DFT results

rhombohedral Hf₂InO (R3m) / GGA-PBEsol / mean atomic volume: 16.4 Å^3/atom
MgMoN2 (P63/mmc), +0.8% biaxial strain in the (11-20) plane / r²SCAN / softest optical mode frequency at q = 0 (negative if unstable): 119.2 1/cm / Tr(κL)/3 at 300 K: 48.66 W/mK / κL perpendicular to c at 300 K: 59.80 W/mK / lattice thermal conductivity in the c direction at 300 K: 26.38 W/mK / κl,avg (300 K, no isotope scattering): 58.37 W/mK
tetragonal Co₈Sn (I4/mmm) / r2SCAN+rVV10 / net magnetic moment μ: 1.56 Bohr magnetons per atom
monoclinic Ba₂Sr₂AsSbI₂ (P2/m) / HSE / calculated direct band gap: 1.599 eV
orthorhombic La₂PtCu (Amm2) / r²SCAN / formation energy from the elements: -0.74 eV/atom
fluorite-type CoSi₂ (Fm-3m), (111) in-plane biaxial strain of +2% / r²SCAN / DOS near EF (about ±0.2 eV): 0.336 states/eV per atom / average band velocity magnitude at EF: 7.566 10⁵ m/s / isotropically averaged Drude plasma energy: 6.412 eV / ab-plane unscreened plasma frequency: 6.367 eV / ωp ∥ c: 6.501 eV / direction-averaged ρλ: 9.515 10⁻¹⁶ Ω m²; vs observed: unstrained CoSi2 (Fm-3m): plasma energy = 5.8 eV (optical)
rhombohedral CsRbPdH₂ (R3m) / AM05 / mean atomic volume: 30.7 Å^3/atom
TiMoGe (Pmm2) / SevenNet-0 (machine-learned potential) (remark: without LO-TO splitting) / highest-frequency Γ mode without LO–TO splitting: 282 1/cm